[SCAN] Al3PAs2 [Imm2]: directionally averaged hole effective mass (harmonic mean) = 0.288 m0